Task: estimate the r²SCAN result for Eu2PBr (R-3m) (+2% uniaxial strain along [11-20], other dimensions held) (remark: doubtful: the average over energy may be far from the value at the Fermi level itself, and can even change the other way).
Answer: density of electronic states g(E) within roughly 0.2 eV on either side of the Fermi level 1.960 states/eV per atom